First-principles data

## amorphous indium-zinc oxide (1:2 In:Zn), In atom (neighbours O at 2.13, 2.13, 2.14, 2.23, 2.24 and 2.35 Å; nearest metal Zn at 2.98 Å; 3.66 Å from the defect) at interstitial H (charge 0; as H on metal; nearest metals Zn at 1.7 Å, Zn at 1.8 Å, In at 2.8 Å, Zn at 2.9 Å and Zn at 3.3 Å)
HSE06 on r2SCAN geometries results
remark: a learned potential made the glass; the structure isn't a minimum in HSE06; this method's Ga and In couplings were 30 to 70% too small in two measured radicals; the isotropic part lacks core polarization; this form is never the stable one in HSE06
¹¹⁵In hyperfine tensor average (A<sub>xx</sub> + A<sub>yy</sub> + A<sub>zz</sub>)/3: -74.3 MHz
smallest-magnitude eigenvalue of the In-115 hyperfine matrix: -73.8 MHz
intermediate-magnitude principal value of the ¹¹⁵In hyperfine tensor: -74.5 MHz
¹¹⁵In hyperfine interaction along the principal axis of strongest coupling: -74.5 MHz

## amorphous In-Ga-Zn oxide (In:Ga:Zn = 2:3:1), In atom (neighbours O at 2.09, 2.13, 2.15, 2.24, 2.26 and 2.31 Å; nearest metal In at 3.25 Å; 3.88 Å from the defect) at an O vacancy (charge +1; the missing O was bonded to 1 In, 1 Ga and 1 Zn; nearest metals Ga at 1.7 Å, Zn at 2.0 Å, In at 2.1 Å, In at 3.2 Å and Zn at 3.5 Å)
HSE06 on r2SCAN geometries results
remark: not checked against measurements; a learned potential made the glass; this method's Ga and In couplings were 30 to 70% too small in two measured radicals; the isotropic part lacks core polarization; this form is never the stable one in HSE06
¹¹⁵In hyperfine tensor average (A<sub>xx</sub> + A<sub>yy</sub> + A<sub>zz</sub>)/3: 49.6 MHz
smallest-magnitude eigenvalue of the In-115 hyperfine matrix: 47.5 MHz
intermediate-magnitude principal value of the ¹¹⁵In hyperfine tensor: 47.7 MHz
¹¹⁵In hyperfine interaction along the principal axis of strongest coupling: 53.4 MHz

## amorphous InGaZnO4 of low density (5.24 g/cm³), In atom (neighbours O at 2.06, 2.13, 2.18, 2.19, 2.26 and 2.46 Å; nearest metal Zn at 2.97 Å; 5.59 Å from the defect) at an O vacancy (charge +1; the missing O was bonded to 2 In and 1 Ga; nearest metals In at 1.9 Å, In at 2.0 Å, Ga at 2.1 Å, Ga at 2.9 Å and In at 3.5 Å)
HSE06 on r2SCAN geometries results
remark: not checked against measurements; a learned potential made the glass; this method's Ga and In couplings were 30 to 70% too small in two measured radicals; the isotropic part lacks core polarization; this form is never the stable one in HSE06
¹¹⁵In hyperfine tensor average (A<sub>xx</sub> + A<sub>yy</sub> + A<sub>zz</sub>)/3: 87.0 MHz
smallest-magnitude eigenvalue of the In-115 hyperfine matrix: 84.0 MHz
intermediate-magnitude principal value of the ¹¹⁵In hyperfine tensor: 84.0 MHz
¹¹⁵In hyperfine interaction along the principal axis of strongest coupling: 94.0 MHz

## amorphous indium gallium zinc oxide with an atomic ratio of In:Ga:Zn = 4:2:3, In atom (neighbours O at 2.09, 2.11, 2.15, 2.17 and 2.23 Å; nearest metal Ga at 3.09 Å; 3.63 Å from the defect) at interstitial H (charge 0; as H on metal; nearest metals Zn at 1.7 Å, In at 2.4 Å, Zn at 3.0 Å, In at 3.2 Å and Zn at 3.2 Å)
LAK on r2SCAN geometries results
remark: a learned potential made the glass; the structure isn't a minimum in HSE06; the isotropic part lacks core polarization; this form is never the stable one in HSE06
¹¹⁵In hyperfine tensor average (A<sub>xx</sub> + A<sub>yy</sub> + A<sub>zz</sub>)/3: -46.1 MHz
smallest-magnitude eigenvalue of the In-115 hyperfine matrix: -43.9 MHz
intermediate-magnitude principal value of the ¹¹⁵In hyperfine tensor: -46.9 MHz
¹¹⁵In hyperfine interaction along the principal axis of strongest coupling: -47.6 MHz

## amorphous indium-zinc oxide (2:1 In:Zn), In atom (neighbours O at 2.04, 2.06, 2.14, 2.15 and 2.41 Å; nearest metal In at 3.07 Å; 5.38 Å from the defect) at an O vacancy (charge +1; the missing O was bonded to 4 In; nearest metals In at 2.0 Å, In at 2.3 Å, In at 2.4 Å, In at 2.8 Å and Zn at 3.7 Å)
HSE06 on r2SCAN geometries results
remark: not checked against measurements; a learned potential made the glass; the structure isn't a minimum in HSE06; it may ionize in a larger cell; this method's Ga and In couplings were 30 to 70% too small in two measured radicals; the isotropic part lacks core polarization; this form is never the stable one in HSE06
¹¹⁵In hyperfine tensor average (A<sub>xx</sub> + A<sub>yy</sub> + A<sub>zz</sub>)/3: 78.7 MHz
smallest-magnitude eigenvalue of the In-115 hyperfine matrix: 76.5 MHz
intermediate-magnitude principal value of the ¹¹⁵In hyperfine tensor: 76.7 MHz
¹¹⁵In hyperfine interaction along the principal axis of strongest coupling: 82.9 MHz

## amorphous In-Ga-Zn oxide (In:Ga:Zn = 2:1:2), In atom (neighbours O at 2.01, 2.07, 2.08 and 2.09 Å; nearest metal Zn at 3.07 Å; 2.09 Å from the defect) at an O vacancy (charge +1; the missing O was bonded to 2 In and 1 Zn; nearest metals In at 2.0 Å, In at 2.1 Å, Zn at 2.3 Å, Zn at 2.9 Å and Ga at 3.6 Å)
LAK on r2SCAN geometries results
remark: not checked against measurements; a learned potential made the glass; it may ionize in a larger cell; the isotropic part lacks core polarization; this form is never the stable one in HSE06
¹¹⁵In hyperfine tensor average (A<sub>xx</sub> + A<sub>yy</sub> + A<sub>zz</sub>)/3: 645 MHz
smallest-magnitude eigenvalue of the In-115 hyperfine matrix: 613 MHz
intermediate-magnitude principal value of the ¹¹⁵In hyperfine tensor: 618 MHz
¹¹⁵In hyperfine interaction along the principal axis of strongest coupling: 704 MHz

## amorphous indium gallium zinc oxide with an atomic ratio of In:Ga:Zn = 3:2:1, In atom (neighbours O at 2.08, 2.10, 2.17, 2.18 and 2.29 Å; nearest metal In at 3.20 Å; 2.25 Å from the defect) at an O vacancy (charge +1; the missing O was bonded to 3 In and 1 Ga; nearest metals Ga at 1.8 Å, In at 2.3 Å, In at 2.6 Å, In at 2.7 Å and In at 3.7 Å)
HSE06 on r2SCAN geometries results
remark: not checked against measurements; a learned potential made the glass; this method's Ga and In couplings were 30 to 70% too small in two measured radicals; the isotropic part lacks core polarization; this form is never the stable one in HSE06
¹¹⁵In hyperfine tensor average (A<sub>xx</sub> + A<sub>yy</sub> + A<sub>zz</sub>)/3: 583 MHz
smallest-magnitude eigenvalue of the In-115 hyperfine matrix: 562 MHz
intermediate-magnitude principal value of the ¹¹⁵In hyperfine tensor: 564 MHz
¹¹⁵In hyperfine interaction along the principal axis of strongest coupling: 623 MHz

## amorphous indium gallium zinc oxide with an atomic ratio of In:Ga:Zn = 10:1:1, In atom (neighbours O at 2.08, 2.14, 2.17, 2.21, 2.27 and 2.31 Å; nearest metal In at 3.21 Å; 4.69 Å from the defect) at an O vacancy (charge +1; the missing O was bonded to 4 In; nearest metals In at 2.2 Å, In at 2.2 Å, In at 2.3 Å, In at 2.3 Å and In at 3.4 Å)
HSE06 on r2SCAN geometries results
remark: not checked against measurements; a learned potential made the glass; it may ionize in a larger cell; this method's Ga and In couplings were 30 to 70% too small in two measured radicals; the isotropic part lacks core polarization; this form is never the stable one in HSE06
¹¹⁵In hyperfine tensor average (A<sub>xx</sub> + A<sub>yy</sub> + A<sub>zz</sub>)/3: 169 MHz
smallest-magnitude eigenvalue of the In-115 hyperfine matrix: 165 MHz
intermediate-magnitude principal value of the ¹¹⁵In hyperfine tensor: 165 MHz
¹¹⁵In hyperfine interaction along the principal axis of strongest coupling: 175 MHz

## amorphous indium-gallium oxide (1:5 In:Ga), In atom (neighbours O at 2.13, 2.14, 2.14, 2.14, 2.21 and 2.33 Å; nearest metal Ga at 3.14 Å; 4.87 Å from the defect) at an O vacancy (charge +1; the missing O was bonded to 1 In and 2 Ga; nearest metals Ga at 1.7 Å, In at 1.9 Å, Ga at 2.3 Å, Ga at 3.2 Å and Ga at 3.4 Å)
HSE06 on r2SCAN geometries results
remark: not checked against measurements; a learned potential made the glass; this method's Ga and In couplings were 30 to 70% too small in two measured radicals; the isotropic part lacks core polarization; this form is never the stable one in HSE06
¹¹⁵In hyperfine tensor average (A<sub>xx</sub> + A<sub>yy</sub> + A<sub>zz</sub>)/3: 40.7 MHz
smallest-magnitude eigenvalue of the In-115 hyperfine matrix: 38.8 MHz
intermediate-magnitude principal value of the ¹¹⁵In hyperfine tensor: 39.1 MHz
¹¹⁵In hyperfine interaction along the principal axis of strongest coupling: 44.3 MHz

## amorphous In-Ga oxide (In:Ga = 1:1), In atom (neighbours O at 2.04, 2.05, 2.11 and 2.14 Å; nearest metal Ga at 3.37 Å; 4.79 Å from the defect) at an O vacancy (charge +1; the missing O was bonded to 3 Ga; nearest metals Ga at 1.9 Å, Ga at 2.2 Å, Ga at 2.2 Å, Ga at 3.3 Å and In at 3.3 Å)
HSE06 on r2SCAN geometries results
remark: not checked against measurements; a learned potential made the glass; it may ionize in a larger cell; this method's Ga and In couplings were 30 to 70% too small in two measured radicals; the isotropic part lacks core polarization; this form is never the stable one in HSE06
¹¹⁵In hyperfine tensor average (A<sub>xx</sub> + A<sub>yy</sub> + A<sub>zz</sub>)/3: 164 MHz
smallest-magnitude eigenvalue of the In-115 hyperfine matrix: 160 MHz
intermediate-magnitude principal value of the ¹¹⁵In hyperfine tensor: 161 MHz
¹¹⁵In hyperfine interaction along the principal axis of strongest coupling: 170 MHz

## amorphous indium gallium zinc oxide with an atomic ratio of In:Ga:Zn = 2:1:3, In atom (neighbours O at 2.09, 2.13, 2.15, 2.15 and 2.23 Å; nearest metal Zn at 3.01 Å; 4.16 Å from the defect) at an O vacancy (charge +1; the missing O was bonded to 2 In, 1 Ga and 1 Zn; nearest metals In at 2.4 Å, In at 2.4 Å, Zn at 2.5 Å, Ga at 2.7 Å and Ga at 3.2 Å)
r²SCAN results
remark: not checked against measurements; a learned potential made the glass; it may ionize in a larger cell; this method's Ga and In couplings were 30 to 70% too small in two measured radicals; the isotropic part lacks core polarization; this form is never the stable one in HSE06
¹¹⁵In hyperfine tensor average (A<sub>xx</sub> + A<sub>yy</sub> + A<sub>zz</sub>)/3: 61.1 MHz
smallest-magnitude eigenvalue of the In-115 hyperfine matrix: 59.1 MHz
intermediate-magnitude principal value of the ¹¹⁵In hyperfine tensor: 59.8 MHz
¹¹⁵In hyperfine interaction along the principal axis of strongest coupling: 64.3 MHz

## amorphous indium gallium zinc oxide with an atomic ratio of In:Ga:Zn = 1:2:1, In atom (neighbours O at 2.08, 2.11, 2.13, 2.15 and 2.19 Å; nearest metal Ga at 3.14 Å; 5.27 Å from the defect) at an O vacancy (charge +1; the missing O was bonded to 2 Ga and 1 Zn; nearest metals Zn at 1.8 Å, Ga at 1.9 Å, Ga at 2.3 Å, Ga at 2.9 Å and Ga at 3.6 Å)
r²SCAN results
remark: not checked against measurements; a learned potential made the glass; this method's Ga and In couplings were 30 to 70% too small in two measured radicals; the isotropic part lacks core polarization; this form is never the stable one in HSE06
¹¹⁵In hyperfine tensor average (A<sub>xx</sub> + A<sub>yy</sub> + A<sub>zz</sub>)/3: 156 MHz
smallest-magnitude eigenvalue of the In-115 hyperfine matrix: 150 MHz
intermediate-magnitude principal value of the ¹¹⁵In hyperfine tensor: 150 MHz
¹¹⁵In hyperfine interaction along the principal axis of strongest coupling: 168 MHz

## amorphous indium gallium zinc oxide with an atomic ratio of In:Ga:Zn = 5:1:6, In atom (neighbours O at 2.05, 2.06, 2.08 and 2.11 Å; nearest metal Zn at 3.23 Å; 2.56 Å from the defect) at an O vacancy holding two H (charge +1; as two H on metals; the missing O was bonded to 2 In and 1 Ga; nearest metals Ga at 1.7 Å, In at 2.1 Å, Zn at 3.1 Å, In at 3.3 Å and Zn at 3.3 Å)
LAK on r2SCAN geometries results
remark: a learned potential made the glass; the structure isn't a minimum in HSE06; the isotropic part lacks core polarization; this form is never the stable one in HSE06
¹¹⁵In hyperfine tensor average (A<sub>xx</sub> + A<sub>yy</sub> + A<sub>zz</sub>)/3: -65.5 MHz
smallest-magnitude eigenvalue of the In-115 hyperfine matrix: -63.5 MHz
intermediate-magnitude principal value of the ¹¹⁵In hyperfine tensor: -65.2 MHz
¹¹⁵In hyperfine interaction along the principal axis of strongest coupling: -67.8 MHz

## amorphous indium gallium zinc oxide with an atomic ratio of In:Ga:Zn = 3:1:1, In atom (neighbours O at 2.07, 2.12 and 2.15 Å; nearest metal Ga at 3.15 Å; 1.52 Å from the defect) with the most spin in its sphere at an O vacancy (charge +1; the missing O was bonded to 2 In and 1 Zn; nearest metals In at 1.5 Å, In at 2.5 Å, Zn at 2.7 Å, Ga at 3.2 Å and In at 3.5 Å)
HSE06 on r2SCAN geometries results
remark: not checked against measurements; a learned potential made the glass; this method's Ga and In couplings were 30 to 70% too small in two measured radicals; the isotropic part lacks core polarization; this form is never the stable one in HSE06
¹¹⁵In hyperfine tensor average (A<sub>xx</sub> + A<sub>yy</sub> + A<sub>zz</sub>)/3: 6645 MHz
smallest-magnitude eigenvalue of the In-115 hyperfine matrix: 6536 MHz
intermediate-magnitude principal value of the ¹¹⁵In hyperfine tensor: 6545 MHz
¹¹⁵In hyperfine interaction along the principal axis of strongest coupling: 6853 MHz

## amorphous indium gallium zinc oxide with an atomic ratio of In:Ga:Zn = 4:1:1, In atom (neighbours O at 2.05, 2.06, 2.06 and 2.32 Å; H at 2.35 Å; nearest metal Ga at 3.15 Å; 2.35 Å from the defect) at an O vacancy holding one H (charge 0; as H on metal; the missing O was bonded to 3 In and 1 Ga; nearest metals In at 2.1 Å, In at 2.4 Å, Ga at 2.6 Å, In at 3.0 Å and In at 3.0 Å)
HSE06 on r2SCAN geometries results
remark: not checked against measurements; a learned potential made the glass; this method's Ga and In couplings were 30 to 70% too small in two measured radicals; the isotropic part lacks core polarization; this form is never the stable one in HSE06
¹¹⁵In hyperfine tensor average (A<sub>xx</sub> + A<sub>yy</sub> + A<sub>zz</sub>)/3: 349 MHz
smallest-magnitude eigenvalue of the In-115 hyperfine matrix: 306 MHz
intermediate-magnitude principal value of the ¹¹⁵In hyperfine tensor: 309 MHz
¹¹⁵In hyperfine interaction along the principal axis of strongest coupling: 433 MHz

## amorphous indium-zinc oxide (1:1 In:Zn), In atom (neighbours O at 2.09, 2.14, 2.14, 2.14 and 2.25 Å; nearest metal In at 2.92 Å; 4.5 Å from the defect) at an O vacancy (charge +1; the missing O was bonded to 3 In; nearest metals In at 1.9 Å, In at 2.1 Å, In at 2.7 Å, Zn at 3.0 Å and Zn at 3.3 Å)
LAK on r2SCAN geometries results
remark: not checked against measurements; a learned potential made the glass; the isotropic part lacks core polarization; this form is never the stable one in HSE06
¹¹⁵In hyperfine tensor average (A<sub>xx</sub> + A<sub>yy</sub> + A<sub>zz</sub>)/3: -27.0 MHz
smallest-magnitude eigenvalue of the In-115 hyperfine matrix: -25.7 MHz
intermediate-magnitude principal value of the ¹¹⁵In hyperfine tensor: -27.4 MHz
¹¹⁵In hyperfine interaction along the principal axis of strongest coupling: -27.8 MHz